Simulation summary

crystal; symmetry; system; method; result
Ni6WNb; Pmm2; -; DFT (r2SCAN); "permittivity at 633 nm (ε1) 11; permittivity at 633 nm (ε2) 37"
ReLi5N4; Pmmn; -; r2SCAN shifted to the HSE06 gap; "onset of direct absorption at 1 per μm 4.30 eV; theoretical onset above band gap 0.22 eV; onset of direct absorption at 10 per μm 4.48 eV; direct absorption at 589 nm 0.00 per μm; efficiency of an ideal solar cell 0.5 μm thick by direct absorption 0.0 %"
Ag4OF; P2/m; -; DFT (r2SCAN); states at the Fermi level 0.21 per eV per atom
Au3AgSr2Ge4; P-4m2; -; DFT (r2SCAN); resistivity times mean free path along worst axis 23.1 ×10⁻¹⁶ Ω m²
WLa2C3; Cmce; -; DFT (r2SCAN); "energy above hull 0.0 meV/atom; cohesive energy 6.73 eV/atom; density 7.53 g/cm³; formation energy with spin-orbit coupling -0.280 eV/atom"
Ti; R-3m; -; DFT (r2SCAN); "interband ε2 (3 eV) 16; interband ε2 (5 eV) 5.1"
Th2AcLiN4; Cmcm; -; DFT (r2SCAN); "electron mass (along a) 0.47 m_e; electron mass (along b) 0.67 m_e; electron mass (along c) 1.0 m_e"
Au2Ca5N4; P4/ncc; -; hybrid DFT (HSE06); "theoretical least direct gap 1.16 eV; theoretical band gap with spin-orbit coupling 1.07 eV; theoretical least direct gap with spin-orbit coupling 1.10 eV"
WTiP; P-62m; -; DFT (r2SCAN); "field gradient Vzz (Ti) -3.63 ×10²¹ V/m²; field gradient's asymmetry (Ti) 0.97; quadrupole coupling size (Ti) 21.7 MHz; highest NQR line (Ti) 4.18 MHz; field gradient Vzz (W) 9.12 ×10²¹ V/m²; field gradient's asymmetry (W) 0.34"
NbVGe4; C2/m; -; DFT (r2SCAN); "quadrupole coupling size (V) 1.74 MHz; highest NQR line (V) 0.336 MHz"
Ba2IrH5; I4mm; -; DFT (r2SCAN); distance to the next valence band 2.28 eV
NpLiRbCl6; P-31c; -; r2SCAN+U; "nearest neighbours (Li–Cl) 2.60 Å; nearest neighbours (Np–Cl) 2.62 Å; nearest neighbours (Rb–Cl) 3.30 Å"
Pt2PdNi9; P4/mmm; -; DFT (r2SCAN); density 12 g/cm³
C16H16Au2Cl4CuN10; C2/m; -; r2SCAN+rVV10; density 2.45 g/cm³
AlMnRbTe3; Cmcm; -; hybrid DFT (HSE06); theoretical band gap 1.32 eV
MnLaO4; P21/c; -; r2SCAN+U; "field gradient Vzz (La) 10.9 ×10²¹ V/m²; field gradient's asymmetry (La) 0.38; quadrupole coupling size (La) 54.2 MHz; highest NQR line (La) 11.4 MHz; field gradient Vzz (Mn) -3.94 ×10²¹ V/m²; field gradient's asymmetry (Mn) 0.59"
Ti2LaSrO6; Pc; -; r2SCAN+U; "field gradient Vzz (Sr) -3.71 ×10²¹ V/m²; field gradient's asymmetry (Sr) 0.57; quadrupole coupling size (Sr) 27.4 MHz; highest NQR line (Sr) 4.44 MHz; field gradient Vzz (La) -9.22 ×10²¹ V/m²; field gradient's asymmetry (La) 0.56"
UK2BrCl6; P1; -; r2SCAN+U; "energy above hull 55 meV/atom; density 2.79 g/cm³"
IrMnSrP2; I-4m2; -; DFT (r2SCAN); "plasma frequency 1.82 eV; rms Fermi velocity 3.03 ×10⁵ m/s; resistivity times mean free path 48.9 ×10⁻¹⁶ Ω m²; lowest plasma frequency 1.77 eV; highest plasma frequency 1.84 eV; resistivity times mean free path along best axis 43.9 ×10⁻¹⁶ Ω m²"
NpKCl6; R-3; -; r2SCAN+rVV10; "electron density of states mass 8.8 m_e; effective density of conduction states at 300 K 6.6e+20 per cm³; distance to the next conduction band of its spin 0.05 eV; hole density of states mass 21 m_e; effective density of valence states at 300 K 2.4e+21 per cm³; distance to the next valence band of its spin 0.28 eV"
CrOF; P21/m; -; r2SCAN+U; "hole mass (along b) 7.7 m_e; hole mass (along a) 19 m_e"
SnIr3La2; R-3m; -; DFT (r2SCAN); "mean Bader basin volume (La) 19.8 Å³; mean Bader basin volume (Ir) 21.9 Å³; mean Bader basin volume (Sn) 17.5 Å³"
Ag2HF3; P-1; -; DFT (r2SCAN); "electron mass (at 8° from [10−1]) 0.42 m_e; electron mass (at 19° from [111]) 0.58 m_e; electron mass (at 11° from the normal to the ac plane) 0.66 m_e"
Sc3PdSi2; Pnma; -; DFT (r2SCAN); "mean Bader basin volume (Sc) 12.1 Å³; mean Bader basin volume (Pd) 22.8 Å³; mean Bader basin volume (Si) 27.3 Å³"
EuNaAs2O7; C2; -; DFT (r2SCAN); "mean Bader basin volume (Na) 9.3 Å³; mean Bader basin volume (Eu) 15.6 Å³; mean Bader basin volume (As) 7.8 Å³; mean Bader basin volume (O) 17.6 Å³"
Au6RbCs5; Immm; -; DFT (r2SCAN); "mean Bader charge (Cs) 0.77 e; mean Bader charge (Rb) 0.79 e; mean Bader charge (Au) -0.77 e"
AlTlNa2O4; I-4; -; DFT (r2SCAN); "hole mass (in the ab plane) 3.2 m_e; hole mass (along c) 3.8 m_e"
Hf2NiPd3; P4mm; -; DFT (r2SCAN); theoretical band gap 0.00 eV
Ir2NiY2; Immm; -; DFT (r2SCAN); "elastic constant (C11) 220 GPa; elastic constant (C12) 141 GPa; elastic constant (C13) 83.7 GPa; elastic constant (C22) 248 GPa; elastic constant (C23) 91.1 GPa; elastic constant (C33) 219 GPa"
ZnHgNa2F8; P-1; -; r2SCAN shifted to the HSE06 gap; "theoretical onset above band gap 0.00 eV; onset of direct absorption at 10 per μm 1.56 eV; direct absorption at 589 nm 0.00 per μm; efficiency of an ideal solar cell 0.5 μm thick by direct absorption 17.8 %"
NpCr2Ba3O9; P-3m1; -; r2SCAN+U; distance to the next valence band of its spin 0.00 eV
Rh6SrSb4; P-6m2; Mössbauer signal from 121Sb nuclei; DFT (r2SCAN); mean isomer shift against InSb 1.93 mm/s